monoclinic InGa4AlSb6 (space group Cm, #8), (010) surface, slab thickness = 19.6 Å by MS0 (remark: doubtful: it includes the strain energy of another functional's geometry) → surface energy 0.50 J m-2
orthorhombic HfZr2Rh3 (space group Immm, #71), (010) surface, slab thickness = 8.7 Å by SCAN+rVV10 (remark: doubtful: it includes the strain energy of another functional's geometry) → surface energy 2.40 J m-2
Mg3ZnO4 (space group Imm2), (100) surface, 8.7 Å film by r²SCAN → surface energy 1.31 J m-2
post-perovskite calcium stannate, (110) surface, slab thickness = 9.0 Å by GGA-PBEsol → surface energy 1.55 J m-2